Within DFT-PBEsol, In3Al2GaN6 in Cm is found to have an average electron effective mass of 0.14 m0.
Rb₃B₂Ta₃O₁₂ in P6̄2m, no. 189 was studied in mBJ, where its average electron effective mass equals 0.72 m0.
Within DFT-PBE, BiSb₃Se₂Te₄ in Pm, no. 6 is found to have an average electron effective mass of 0.13 m0.
Within DFT-PBEsol, InGaAl₂Se₆ in R3, no. 146 (remark: doubtful: the gap is so narrow that the bands may be inverted) is found to have an average electron effective mass of 0.05 m0.
Within optB88-vdW, an ultrathin sheet of WMoSe₄ in Pmmn, no. 59 (1 layer) is found to have an average electron effective mass of 0.53 m0.
Pb₂MoWO₈ in I4̄, no. 82 was studied in DFT-PBE, where its average electron effective mass equals 1.20 m0.
Within r2SCAN+rVV10, WMo₃O₁₂ in Amm2, no. 38 (remark: doubtful) is found to have an average electron effective mass of 0.28 m0.
Within PBE+D3(BJ), an ultrathin sheet of HfPtSSe₃ in Cm, no. 8 (2 layers) is found to have an average electron effective mass of 0.40 m0.
In₃GaAlP₅ in Imm2, no. 44 was studied in rev-vdW-DF2, where its average electron effective mass equals 0.10 m0.
Within r2SCAN+rVV10, an ultrathin sheet of 2H-WSSe (1 layer) is found to have an average electron effective mass of 0.33 m0.
AlInGa₄P₄As₂ in Cm, no. 8 was studied in DFT-PBEsol, where its average electron effective mass equals 0.09 m0.
LiY3S3Te2 in P-62m was studied in DFT (LDA) (remark: doubtful), where its average electron effective mass equals 1.12 m0.